{"compound": "CsGaSe2 (cesium gallium selenide)", "space_group": "No. 5", "system": "Se-site As (6-fold site), on 1 of 16 sublattice sites", "method": "r²SCAN", "M_tot per cell [μB]": 1, "maximum local spin moment [μB]": 0.426}
{"compound": "TiCoAs (titanium cobalt arsenide)", "space_group": "No. 62", "system": "(010)-oriented surface, 5.5 Å slab", "method": "LDA", "remark": "doubtful: it includes the strain energy of another functional's geometry", "E_surf [J m-2]": 2.63}
{"compound": "Sc2Ge2Te5", "space_group": "No. 160", "system": "neutral Ge self-interstitial, 36-atom supercell", "method": "r2SCAN+rVV10", "electronic density of states near the Fermi level (within about 0.4 eV) [states/eV per atom]": 0.225}
{"compound": "TaMo3Se7Te", "space_group": "P3m1", "system": "neutral Mo vacancy (site 3 of 3), 36-atom cell", "method": "rVV10", "electronic density of states near the Fermi level (within about 0.4 eV) [states/eV per atom]": 0.514}